Simulation summary

Compound & Symmetry & Case & Functional & Remark & Isotropic ²⁷Al hyperfine coupling a [MHz] & Axial ²⁷Al hyperfine coupling b (A∥ = a + 2b) [MHz] \\
\hline
AlN & - & lithium–titanium defect pair (Li_Al–Ti_Al), charge 0, spin 1/2, about Cs symmetry, nucleus: Al with 4 N at 1.87 to 1.91 Å, 1.89 Å from the atom with the most spin, mean of 2 alike & r²SCAN on HSE06 geometries & the isotropic part lacks core polarization & -25.8 & 0.71 \\
α-Al2O3 & R-3c, no. 167 & technetium dopant on an aluminum site, charge 0, spin 1, about C1 symmetry, nucleus: Al with 6 O at 1.85 to 1.96 Å, 2.84 Å from the atom with the most spin & r²SCAN on HSE06 geometries & the isotropic part lacks core polarization & 5.83 & 0.77 \\